Crystal  Case  Theory  Remark  Result
InGaZnO4 (amorphous)  O atom (bonded to 2 In, 1 Ga and 1 Zn; 3.43 Å from the defect) at an O vacancy (charge +2; the missing O was bonded to 2 In and 1 Zn; nearest metals Zn at 2.0 Å, In at 2.1 Å, In at 2.3 Å, Zn at 2.7 Å and Zn at 3.1 Å)  HSE06 on r2SCAN geometries  such values missed their lab check; a learned potential made the glass  quadrupole coupling C_Q of ¹⁷O -3.55 MHz
amorphous SiO2 surface with an OH density of 4.1 nm⁻²  trichloro(propyl)silane adsorbed, 1.45 nm² supercell  r2SCAN+rVV10  not checked against measurements; one patch of a glass that a learned potential made; the slab has a lower form  molecular adsorption energy (negative if bound) -0.82 eV